RPBE gives one Cu adatom on 0.25 ML I/Co(0001) (remark: the added element's arrangement is assumed) a nearest Co neighbor distance at the minimum-energy binding site of 2.54 angstrom, a height above the topmost atom of the clean surface at the most stable adsorption site of -0.21 angstrom, a Bader charge at the preferred adsorption site of 0.25 e and a magnitude of the Hirshfeld atomic spin population N↑ − N↓ of the adatom at the minimum-energy site of 0.01 Bohr magnetons.